First-principles data

Crystal	Symmetry	Case	Theory	Remark	Result	measured
hexagonal Er2Rh12Ge7	P-6, hexagonal	-	r2SCAN meta-GGA	-	volume 15.5 Å³ per atom	-
tetragonal CeMn2Si2	I4/mmm, tetragonal	-	r2SCAN meta-GGA	the magnetic order is undecided	largest atomic moment 3.44 μB; magnetisation 0.14 T; size of the spin polarisation at Fermi level 21 %; lead of parallel spins over the best other order -98 meV per magnetic atom	-
ilmenite CdSnO3	R-3, rhombohedral	(0001) surface plane	r2SCAN+rVV10	-	surface energy 0.90 J/m²	-
orthorhombic Sc3BO6	Pnma, orthorhombic	(101) surface plane	r2SCAN+rVV10	-	surface energy 1.70 J/m²	-
MgCd3Te4	P-43m	-	a fit to the RPA's screening (on r2SCAN's bands)	-	inverse range of the screening 1.12 Å⁻¹	-
triclinic CuNi9O10	P-1, triclinic	(120) surface plane	r2SCAN meta-GGA	-	ionization potential 4.16 eV	-
MgBeSi2P4	I-4	Sb on Si's site	the study of a defect (r2SCAN, against HSE06's band edges)	-	defect's formation energy in mid-gap, under the growth that favours it 0.92 eV; defect's formation energy in mid-gap on its cheapest site, under the growth that favours it 0.92 eV	-
hexagonal CdSe	-	neutral Cd vacancy (V_{Cd})	r2SCAN+rVV10	-	change of the net moment by a vacancy 0.00 μB	-
Zr15N16	P-1	-	r2SCAN meta-GGA	-	bulk modulus 247 GPa	-
rhombohedral ordered Hf0.5Zr0.5N	R-3m, rhombohedral	-	DFT (PBEsol)	-	volume 11.6 Å³ per atom	-
trigonal MgBe2P2	P-3m1, trigonal	-	DD-r2SCANH	-	excess of the least direct gap over the band gap by DD-r2SCANH 2.16 eV	-
hexagonal V5Ge3B	P6_3/mcm, hexagonal	(0001) surface plane	r2SCAN meta-GGA	-	surface energy 2.18 J/m²	-
monoclinic TaPd7	C2/m, monoclinic	-	r2SCAN meta-GGA	-	shear modulus 72 GPa; Young's modulus 194 GPa	-
trigonal Ge3N4	P31c, trigonal	-	r2SCAN+rVV10	-	formation energy -0.23 eV per atom	Ge3N4 (phase not stated): formation enthalpy = -61.9 kJ/mol (298 K)
Cu7AsS6	P213	-	r2SCAN meta-GGA	-	computed band gap 0.22 eV	-
orthorhombic HfPtZn2	Cmcm, orthorhombic	-	r2SCAN meta-GGA	-	volume 16.2 Å³ per atom	-